Simulation summary

According to r²SCAN+rVV10, W(CO)6 adsorbed on TiN(111) terminated by a complete O layer on the sites of the next N layer (associative (non-dissociative) adsorption at 1.08 nm⁻²) (remark: an idealized termination) has a deformation energy of the surface of 0.00 eV, a deformation energy of the adsorbate of 0.02 eV, an interaction energy of the deformed adsorbate and surface of -0.48 eV and a nonlocal dispersion term of the adsorption energy of -0.41 eV.

According to HSE06, vanadium at a substitutional site in diamond cubic Si in Fd-3m (charge -1, spin 1, about Td symmetry, nucleus: V with 4 Si at 2.44 to 2.45 Å, part of the defect and with the most spin) (remark: transition-metal guests' couplings missed their lab check; the orbital term is left out, and may be large) has an isotropic ⁵¹V hyperfine coupling a of -29.7 MHz and an axial ⁵¹V hyperfine coupling b (A∥ = a + 2b) of 0.00 MHz.

At the rev-vdW-DF2 level, the reaction SiF* → F* + Si* on Si-terminated C49-TiSi2(021) (axes a < c < b) (remark: the surface itself rearranges) shows a F-Si distance in the transition state (breaking bond) of 2.17 Å, a magnitude of the transition state's imaginary frequency (rigid slab) of 172 cm-1, a net Bader charge on the adsorbate in the transition state of -0.48 e and a zero-point correction to the forward barrier of -0.03 eV.

According to scalar-relativistic r²SCAN, a two-atom system of uncharged P and Rh in free space (lowest-lying state found, measured from the free-atom dissociation limit) (remark: not checked against measurements) has an interaction energy (0.2 Å apart) of 11994.8 eV, an interaction energy (0.25 Å apart) of 7353.8 eV, an interaction energy (0.3 Å apart) of 4849.7 eV, an interaction energy (0.35 Å apart) of 3378.4 eV, an interaction energy (0.4 Å apart) of 2385.1 eV and an interaction energy (0.45 Å apart) of 1702.5 eV.

At the r²SCAN with semicore states level, an O atom (bonded to 1 In and 3 Zn at 1.97 to 2.14 Å) in In-Ga-Zn oxide (amorphous, 4:2:3 metal atomic ratio) (quenched, defect-free, sample ID 6) (remark: such values missed their lab check; a learned potential made the glass) shows a quadrupole coupling C_Q of ¹⁷O of 2.52 MHz.

According to optB88-vdW//r²SCAN+rVV10, the reaction tBuCOOH → C5H9O2* + H* (by C-H scission; tBuCOOH = pivalic acid) on bare Cu(111) (0.88 nm² cell) (remark: r2SCAN+rVV10 missed its lab check on barriers) has an activation barrier (from the adsorbed state) of 1.76 eV and a transition-state energy (relative to the separated reactants) of 1.06 eV.

According to HSE06 on r²SCAN geometries, an O atom (bonded to 2 In and 2 Zn; 3.84 Å from the defect) at an O vacancy holding one H (charge +1; as H on metal; the missing O was bonded to 1 In, 1 Ga and 2 Zn; nearest metals Ga at 1.9 Å, In at 2.3 Å, Zn at 2.6 Å, Zn at 3.1 Å and In at 3.6 Å) in non-crystalline InGaZnO4 (remark: such values missed their lab check; a learned potential made the glass; includes a lasting rearrangement of the glass) has a quadrupole coupling C_Q of ¹⁷O of 2.79 MHz.

According to DD-PBE0 on HSE06 geometries, the (As_Si–Va_C) defect complex in 4H-SiC in P6_3mc (4H polytype, charge +2, spin 1/2, on the hexagonal site of C and the hexagonal site of Si, about C3v symmetry, nucleus: Si with 4 C at 1.87 to 1.90 Å, 3.15 Å from the atom with the most spin, mean of 3 alike) has a net spin on the atom (in its Voronoi cell) of 0.012 electrons.

According to HSE06 on r²SCAN geometries, an O atom (bonded to 3 Ga; 3.48 Å from the defect) at an O vacancy holding one H (charge -1; as H on metal; the missing O was bonded to 3 Ga; nearest metals Ga at 1.3 Å, Ga at 1.8 Å, Ga at 2.5 Å, Ga at 3.0 Å and Ga at 3.1 Å) in non-crystalline Ga2O3 (remark: such values missed their lab check; a learned potential made the glass; metals trap two of the electrons, and in HSE06 such forms are almost never as stable as charge +1) has a quadrupole coupling C_Q of ¹⁷O of 6.24 MHz.

At the r²SCAN ΔSCF level, Sn on Hf's site next to interstitial N in monoclinic HfO2 in P21/c (charge -1, on the O site with 3 Hf at 2.04 to 2.14 Å, atom: O with 2 Hf at 2.01 to 2.06 Å and 1 Sn at 2.19 Å, 2.2 Å from the defect) (remark: such values missed their lab check) shows a core-level O 1s binding-energy shift (relative to the same site in the perfect crystal) of -0.39 eV, a core-level O 1s binding-energy shift (relative to the mean over O's sites in the perfect crystal) of -0.63 eV, an initial-state part of the O 1s shift (relative to the same site in the perfect crystal) of -0.30 eV and a final-state (screening) part of the O 1s shift (relative to the same site in the perfect crystal) of -0.09 eV.

According to RPBE + transition-state theory with r²SCAN vibrations, Va_Ta in tantalum silicide (TaSi2) in P6_222 (remark: the same calculation in r2SCAN missed its lab check on diffusion in compounds; a lower path may exist) has a log10 of the defect's own diffusion coefficient in cm²/s at 300 °C (in the basal plane) of -42.7.

At the rev-vdW-DF2 level, CN adsorbed on Ru(0001) precovered with 3.9 N per nm² (1.02 nm² cell) (remark: this method missed its lab check on clean surfaces; the search may have missed a lower arrangement of the layer) shows a formation energy (against CH4(g), NH3(g) and H2(g)) of 2.25 eV and a change in adsorption energy from the clean surface (positive if weaker) of 0.57 eV.

At the PBEsol on r²SCAN geometries level, vacancy-mediated aluminum diffusion in tantalum nitride (TaN) in P-6m2 (Ta-site substitutional–vacancy pair, vacancy also on the Ta site) (remark: not checked against measurements; a structure wasn't relaxed in its final electronic state) shows a solute-vacancy binding energy (positive if they attract) of 0.45 eV.

According to HSE06, Si on Zn's site next to a vacancy of Zn in wurtzite ZnO in P63mc (charge +1, spin 1/2, about C1 symmetry, nucleus: O with 4 Zn at 1.96 to 1.99 Å, 3.01 Å from the atom with the most spin) has a principal ¹⁷O hyperfine value (smallest in size) of 1.32 MHz, a principal ¹⁷O hyperfine value (middle in size) of 1.38 MHz, a principal ¹⁷O hyperfine value (largest in size) of -16.1 MHz and a core-polarization part of the isotropic ¹⁷O hyperfine coupling of 4.84 MHz.

According to r²SCAN+rVV10//rev-vdW-DF2, the reaction 9/2 [Cu(Me-amd)]2(g) + 9 [Al(CH3)2Cl]2(g) → Cu9Al4(s) + 9 Al(Me-amd)Cl2(g) + 5 Al(CH3)3(g) + 21 CH3(g) (Me-amd: N,N'-dimethylacetamidinate) (remark: this method missed its lab check, putting depositions too far uphill) has an electronic reaction energy of 24.39 eV, a reaction free energy with each gas at 1 bar (200 °C) of 5.54 eV, a reaction free energy with each gas at 1 bar (300 °C) of 2.09 eV and a reaction free energy with each gas at 1 bar (400 °C) of -1.31 eV.

At the ωB97M-V//ωB97X-D3(BJ) level, gaseous Ir(EtCp)(CO)⁺ (cation of: carbonyl(ethylcyclopentadienyl)iridium) shows a ground-state spin multiplicity of 2.

According to ωB97X-D3(BJ), the transition state of the gas-phase ligand exchange MoH2Cp2 + SiH2Cl2 → MoHCp2Cl + SiH3Cl (on the singlet potential energy surface) has a Mo-H distance (breaking bond) of 2.24 Å, a Mo-H Mayer bond order (breaking bond) of 0.20, a Si-Cl distance (breaking bond) of 2.48 Å, a Si-Cl Mayer bond order (breaking bond) of 0.51, a Mo-Cl distance (forming bond) of 3.07 Å and a Mo-Cl Mayer bond order (forming bond) of 0.33.

According to r²SCAN+rVV10//rev-vdW-DF2, HCl on the Al/Ni-terminated (110) surface of NiAl at an initial O coverage of 8.5 atoms nm⁻² (0.94 nm² of surface per periodic cell) (remark: the same calculation in rev-vdW-DF2 missed its lab check on clean surfaces) has an adsorption energy (negative if bound) of -0.30 eV and a change in adsorption energy from the clean surface (positive if weaker) of -0.06 eV.

At the r²SCAN+rVV10 level, substitutional defect (CH3)_N in an unsupported h-BN monolayer (remark: the carrier is lower when delocalised; one charge is never the lowest in HSE06 (negative U); the conduction band edge is a weakly bound state; such values missed their lab check) shows a transition level below conduction band (+2/+1) of 6.69 eV.

According to PW6B95-D3(BJ)//ωB97X-D3(BJ), the pre-reaction complex of the gas-phase protolysis Al(CH3)2Cl + (CH3)2NNH2 → Al(CH3N(CH3)NH)(CH3)2 + HCl (singlet state) (remark: not checked against measurements) has an enthalpy at 298 K relative to the separated reactants of -127.7 kJ/mol.

At the transition-state theory on rev-vdW-DF2//r²SCAN+rVV10 level, the reaction Si2H6(g) → Si2H5* + H* (dissociative adsorption) at the two atoms of one dimer (bare Si and bare Si) on clean Si0.25Ge0.75(001)-(2×1) strained to Si (−3.0%) (cell cross-section 2.36 nm² parallel to the surface) (remark: r2SCAN+rVV10 missed its lab check on barriers; one random arrangement of the alloy) shows a log10 of the rate of crossing the barrier in s⁻¹ (from the gas at 1 Torr, per free site, 300 °C) of 2.7, a log10 of the rate of crossing the barrier in s⁻¹ (from the gas at 1 Torr, per free site, 400 °C) of 2.5, a log10 of the rate of crossing the barrier in s⁻¹ (from the gas at 1 Torr, per free site, 500 °C) of 2.4, a log10 of the rate constant of crossing the barrier in s⁻¹ (from the adsorbed state, 300 °C) of 9.0, a log10 of the rate constant of crossing the barrier in s⁻¹ (from the adsorbed state, 400 °C) of 9.5 and a log10 of the rate constant of crossing the barrier in s⁻¹ (from the adsorbed state, 500 °C) of 9.8.

According to HISS, a Si dangling bond (backed by two Si and one O) near the interface of SiO2 on Si(001) (model 3) (0.7 Å into the Si from interface 2, total charge 0, reaction: Si• + H2O → Si-OH + H) (remark: one path at one site in one model; the released atom ends up bonded, not free; an end point may not be fully relaxed; more than one step, with one saddle converged; not checked against measurements) has an energy of the transition state relative to the neutral dangling bond alone and H2O in the gas of 1.14 eV.

According to r2SCAN, O trapped at a vacancy of N in Ta2N in P-31m (the lowest of the inequivalent N sites, O next to 6 Ta, including the vacancy's formation, O taken from O2 gas, removed N referred to the pure element) (remark: not checked against measurements) has a solution energy (without zero-point energy) of -0.31 eV and a solution energy (with zero-point energy) of -0.28 eV.

At the harmonic transition-state theory on RPBE//rev-vdW-DF2 level, the decomposition of surface-bound CH3C(C)O to surface-bound CH2C(C)O and hydrogen adatom on Mo(110) shows a log10 of the forward rate constant in s⁻¹ (200 °C) of 6.1, a log10 of the forward rate constant in s⁻¹ (300 °C) of 7.2, a log10 of the forward rate constant in s⁻¹ (400 °C) of 8.0 and a log10 of the backward rate constant in s⁻¹ (300 °C, per site at unit coverages) of 6.4.

At the r2SCAN level, an In atom (bonded to 6 O; 3.46 Å from the defect) at interstitial H (charge +1; as a hydroxyl; nearest metals Zn at 2.5 Å, Zn at 2.5 Å, Zn at 2.5 Å, Ga at 3.2 Å and Ga at 3.2 Å) in amorphous In-Ga-Zn oxide (In:Ga:Zn = 1:2:1) (remark: such values missed their lab check, which had only other elements; a learned potential made the glass) shows a quadrupole coupling C_Q of ¹¹⁵In of -205 MHz and a field-gradient asymmetry η of 0.81.

According to LAK on r²SCAN geometries, an In atom (neighbours O at 2.15, 2.18, 2.20, 2.20, 2.28 and 2.32 Å; nearest metal In at 3.18 Å; 3.63 Å from the defect) at interstitial H (charge +1; as a hydroxyl; nearest metals In at 2.5 Å, In at 2.6 Å, In at 2.6 Å, In at 2.9 Å and In at 3.1 Å) in amorphous In-Ga-Zn oxide (In:Ga:Zn = 10:1:1) (remark: such values missed their lab check, which had only other elements; a learned potential made the glass; the sign means little, as η is near 1) has a quadrupole coupling C_Q of ¹¹⁵In of -108 MHz and a field-gradient asymmetry η of 0.90.

According to rev-vdW-DF2, the reaction Ru(acac)* + H* → Ru* + Hacac* on Al-terminated RuAl(100) (Hacac: acetylacetone (enol), acac: acetylacetonate) (remark: this method missed its lab check; the barrier may be far too high, as the path may not begin at the reactant's lowest pose; only an estimate, as no saddle converged) has an activation barrier from the separately adsorbed reactants of 1.85 eV.

At the CCSD(T)//ωB97X-D3(BJ) level, gaseous RhCl2(OH) (name: dichloro(hydroxo)rhodium) (remark: not checked against measurements) shows an anion vertical detachment energy of 3.87 eV.

At the LDA level, rutile TiO2 with 2 Zn for Ti and 2 O vacancies in 8 formula units (lowest arrangement found, stress-free, space group P1, the ideal rutile cell's axes a ≤ b) (remark: not checked against measurements; the rutile cell is probably only metastable) shows a lattice constant a of 4.550 Å, a lattice constant b of 4.603 Å, a lattice constant c of 2.984 Å, a volume per formula unit of 31.24 Å³ and a largest deviation of a cell angle from 90° of 1.2 degrees.

According to transition-state theory with Eckart tunneling on PW6B95-D3(BJ)//ωB97X-D3(BJ), the gas-phase reaction Co(CH2CHCH2)(CO)3 + CH3OH → Co(CH3O)(CO)3 + CH3CHCH2 (remark: the same calculation in ωB97M-V missed its lab check on rates; needs a change of spin, so may be far slower) has a log10 of the rate constant in cm³ molecule⁻¹ s⁻¹ (100 °C, triplet path, high-pressure limit) of -26.2, a log10 of the rate constant in cm³ molecule⁻¹ s⁻¹ (200 °C, triplet path, high-pressure limit) of -23.3, a log10 of the rate constant in cm³ molecule⁻¹ s⁻¹ (300 °C, triplet path, high-pressure limit) of -21.4 and a log10 of the rate constant in cm³ molecule⁻¹ s⁻¹ (400 °C, triplet path, high-pressure limit) of -20.0.

According to ωB97M-V//ωB97X-D3(BJ), gaseous LaCl3(OH2) (name: aquatrichlorolanthanum) (remark: not checked against measurements) has a vertical ionization energy of 10.94 eV, an adiabatic ionization energy of 9.78 eV, a vertical electron affinity of 0.45 eV, an adiabatic electron affinity of 0.84 eV and an anion vertical detachment energy of 1.31 eV.

According to PW6B95-D3(BJ)//ωB97X-D3(BJ), the gas-phase reaction SiCl3(CH2CH2CH3) + SiH3OSiOSiH3 → SiCl(OSiH3)2(SiCl2(CH2CH2CH3)) (second reactant: a molecular model of a twofold Si, which is a silylene; surface modeled: silica) (remark: not checked against measurements) has an activation enthalpy at 298 K (from separated reactants, singlet path) of 42.3 kJ/mol.